Computed values

CaAgYZn (P4mm, tetragonal)
functional: LDA (VWN)
remark: doubtful
average DOS within approximately ±0.2 eV of the Fermi level: 0.617 states/eV per atom

MnCo (Pm-3m, cubic), +1.2% (110) biaxial strain
functional: optB88-vdW
average DOS within approximately ±0.2 eV of the Fermi level: 0.907 states/eV per atom
⟨vF⟩: 3.250 10⁵ m/s
spin polarization P close to the Fermi level: 80.16 %
maximum atom-resolved spin moment: 2.823 Bohr magnetons
strain energy per atom: 3.689 meV/atom
average in-plane stress (tensile positive): 4.268 GPa

NaCl-type ZnS
functional: GGA-PBEsol
average DOS within approximately ±0.2 eV of the Fermi level: 0.245 states/eV per atom
⟨vF⟩: 3.654 10⁵ m/s

TiZr4Zn3 (P4/mmm, tetragonal)
functional: HSE
average DOS within approximately ±0.2 eV of the Fermi level: 0.596 states/eV per atom

Fe2CoGe (P4/mmm), -1% biaxial strain in the (100) plane
functional: PBEsol+SOC
average DOS within approximately ±0.2 eV of the Fermi level: 0.974 states/eV per atom
maximum atom-resolved spin moment: 2.351 Bohr magnetons
largest absolute orbital contribution to an atom's magnetic moment: 0.057 Bohr magnetons

half-Heusler MgPtSb (F-43m)
functional: r²SCAN-L
average DOS within approximately ±0.2 eV of the Fermi level: 0.422 states/eV per atom
⟨vF⟩: 7.879 10⁵ m/s

W2Cr3Mo (Amm2)
functional: GGA-PBEsol
average DOS within approximately ±0.2 eV of the Fermi level: 0.662 states/eV per atom

V2Pd (P4/nmm, tetragonal)
functional: r²SCAN
average DOS within approximately ±0.2 eV of the Fermi level: 0.871 states/eV per atom

Ti2ZrC (P63/mmc, hexagonal)
functional: HSE
average DOS within approximately ±0.2 eV of the Fermi level: 0.431 states/eV per atom
modulus of rigidity (Hill average): 71.57 GPa
E_VRH: 182.5 GPa
elastic constant C11: 282.6 GPa
elastic constant C12: 101.8 GPa
elastic constant C13: 59.98 GPa

Ge3Si3C2 (R3m)
functional: HSE
average DOS within approximately ±0.2 eV of the Fermi level: 0.100 states/eV per atom

Ti6Si2C (P4/mmm)
functional: HSE
average DOS within approximately ±0.2 eV of the Fermi level: 0.654 states/eV per atom
modulus of rigidity (Hill average): 75.09 GPa
E_VRH: 195.0 GPa
elastic constant C11: 281.9 GPa
elastic constant C12: 108.6 GPa
elastic constant C13: 122.3 GPa

TaW3Mo4 (Pmmm, orthorhombic)
functional: LAK
average DOS within approximately ±0.2 eV of the Fermi level: 0.456 states/eV per atom

YScCd (I4mm, tetragonal)
functional: AM05
average DOS within approximately ±0.2 eV of the Fermi level: 1.705 states/eV per atom
⟨vF⟩: 1.839 10⁵ m/s

Sc2ZrAg3 (P4/mmm, tetragonal), in the unit cell of Sc2ZrPd3
functional: r²SCAN+SOC
average DOS within approximately ±0.2 eV of the Fermi level: 0.879 states/eV per atom

NbW5Mo2 (I4/mmm, tetragonal)
functional: GGA-PBEsol
average DOS within approximately ±0.2 eV of the Fermi level: 0.500 states/eV per atom
modulus of rigidity (Hill average): 134.8 GPa
E_VRH: 350.8 GPa
elastic constant C11: 510.8 GPa
elastic constant C12: 186.6 GPa
elastic constant C13: 185.2 GPa

D019 YMg3 (P63/mmc)
functional: HSE
average DOS within approximately ±0.2 eV of the Fermi level: 0.584 states/eV per atom